Within r²SCAN, Mn₆ZnSiC₂ (Fm3̄m) is found to have a formation energy of -0.11 eV per atom.

Within r²SCAN, AgTe₃ (P2₁/c) is found to have a formation energy of 0.02 eV per atom.

Within PBEsol, La₂SnTe₃ (P4̄m2) is found to have a formation energy of -1.33 eV per atom.

Within r²SCAN, EuNbO4 (I41/a) is found to have a formation energy of -3.15 eV per atom.

HgGaI₄ (P1̄) was studied in optB86b-vdW, where its formation energy equals -0.38 eV per atom.

sodium cerium double molybdate (NaCeMo₂O₈) (I4̄) was studied in r²SCAN, where its formation energy equals -2.61 eV per atom.

CoFe₂HfO₆ (R3) was studied in r²SCAN+U, where its formation energy equals -2.22 eV per atom.

Ra4S3 (Pm-3m) was studied in r²SCAN+rVV10, where its formation energy equals -1.92 eV per atom.

Within r²SCAN, CuCr5S8 (Cm) is found to have a formation energy of -0.95 eV per atom.

Ba₂Sb₃ (Fmmm) was studied in PBE, where its formation energy equals -0.85 eV per atom.

As measured, MnI2 (P-3m1) has a formation enthalpy of -59.3 kcal/mol (298 K). MnI2 (P-3m1) was studied in r²SCAN+rVV10, where its formation energy equals -0.81 eV per atom.

Within r²SCAN, CsAsS₂ (Cc) is found to have a formation energy of -0.79 eV per atom.

Within r²SCAN+rVV10, TlFeSe₂ (Fdd2) is found to have a formation energy of -0.39 eV per atom.

Within r²SCAN+rVV10, Ba₄La₂SiTe₅ (P3̄m1) is found to have a formation energy of -1.82 eV per atom.

LiLa₂FeO₆ (I4/m) was studied in PBE, where its formation energy equals -2.51 eV per atom.

strontium yttrium tantalate (Sr₂YTaO₆) (I4/m) was studied in PBE, where its formation energy equals -3.16 eV per atom.

YAlI (P3̄m1) was studied in r²SCAN+rVV10, where its formation energy equals -1.04 eV per atom.

Within r²SCAN+rVV10, K₂NiI₂Br₂ (I4/mmm) is found to have a formation energy of -1.24 eV per atom.

RbCu₄S₄ (I4/m) was studied in r²SCAN, where its formation energy equals -0.48 eV per atom.

Within r²SCAN, LaIr₂P (P4/nmm) is found to have a formation energy of -0.77 eV per atom.

Ca3Si2B12 (Cmmm) was studied in r²SCAN, where its formation energy equals -0.46 eV per atom.

scheelite-type CaZnF₄ was studied in r²SCAN, where its formation energy equals -3.40 eV per atom.

Within r²SCAN, zinc hydroxide fluoride (Zn(OH)F) (P2₁) is found to have a formation energy of -1.74 eV per atom.

Within r²SCAN+rVV10, RhAsTe (Pca21) is found to have a formation energy of -0.57 eV per atom.

TbAuGe (P63mc) was studied in PBE, where its formation energy equals -0.85 eV per atom.

Within r²SCAN+rVV10, KBa2Cu3As3 (P-62m) is found to have a formation energy of -0.73 eV per atom.

K4PbMnTe4 (I-4) was studied in PBE, where its formation energy equals -0.71 eV per atom.

VTcI₆ (P4₂/m) was studied in r²SCAN+rVV10, where its formation energy equals -0.45 eV per atom.

Within PBE, AlOF (Pmn21) is found to have a formation energy of -3.14 eV per atom.

Within r²SCAN, Cu₃MgCo₄O₁₂ (Im3̄) is found to have a formation energy of -1.16 eV per atom.

Within PBE, AuBO₂ (R32) is found to have a formation energy of -1.35 eV per atom.

Within r²SCAN, BeV₄O₅ (Cm) is found to have a formation energy of -2.24 eV per atom.